HCOOH(a) → HCO(a) + OH(a) on the nickel (111) surface | optB88-vdW//rev-vdW-DF2 (remark: the same calculation in rev-vdW-DF2 missed its lab check) | activation energy (Ea) relative to the adsorbed reactant state 0.71 eV | Ea,app (from the gas-phase reactant) -0.01 eV
gas-phase dissociative attachment (e + H3PO3 → OH⁻ + HOPHO), parent molecule: phosphonic acid | r2SCAN-D4//ωB97X-D3(BJ) (remark: not checked against measurements) | 0 K thermochemical threshold energy 3.20 eV
Ga vacancy decorated with 3 H near the a-Al2O3/a-InGaZnO4 heterointerface, 0.4 Å into the amorphous InGaZnO4 from interface 1 | r2SCAN (remark: one site in one model; a metastable level in HSE06; the same calculation in HSE06 missed its lab check) | (+2/+1) charge transition level above the a-InGaZnO4 VBM 0.33 eV
HF-adsorbed β-Si3N4(10-10) (3.0 molecules/nm², initially bare), 1.32 nm² cell | r2SCAN+rVV10 (remark: a rebuilt layer, which a real surface needn't reach; from a provisional projection) | mean ICOHP for F-Si pairs where the added F binds to 1 Si -8.81 eV | mean BO(F–Si) by ICOBI, added F bonded to 1 Si 0.66
wurtzite Zn0.67Mg0.33O with La on 12.5% of the cation sites and compensating vacancies on 6.25% of the cation sites, stress-free, one quasi-random Zn23Mg16La6O48 cell | HSE06 (remark: not checked against measurements) | longitudinal bulk acoustic wave velocity along the c axis, open circuit 5.92 km s⁻¹
gaseous Zn(OMe), name: methoxozinc | r2SCAN-D4//ωB97X-D3(BJ) (remark: not checked against measurements) | IP_vert 8.55 eV | vertical electron affinity EA_v 1.42 eV | EA_ad 1.59 eV | vertical detachment energy of the anion 1.77 eV
amorphous indium gallium zinc oxide with an atomic ratio of In:Ga:Zn = 5:1:3, In atom (bonded to 5 O; to 6 O without the defect; 3.38 Å from the defect) at interstitial H (charge -1; as a hydroxyl; nearest metals Zn at 2.4 Å, Zn at 2.5 Å, In at 2.5 Å, In at 2.9 Å and In at 3.3 Å) | HSE06 on r2SCAN geometries (remark: such values missed their lab check, which had only other elements; a learned potential made the glass; it may ionize in a larger cell; metals trap two of the electrons, and in HSE06 such forms are almost never as stable as charge +1; includes a lasting rearrangement of the glass) | ¹¹⁵In nuclear quadrupole coupling constant (C_Q) -308 MHz
zirconium(IV) oxide (ZrO2) (space group P42/nmc), silicon atom occupying an oxygen lattice site, in the growth that favours it most, with chemical potentials relative to the elements of -0.1 eV for Si and -4.64 eV for O | r2SCAN with HSE06 band edges (remark: an unsure finite-size correction; not checked against measurements) | defect formation energy ΔHD,q (q = +6, EF = EV) -20.85 eV | defect formation energy with EF halfway between the VBM and CBM -3.72 eV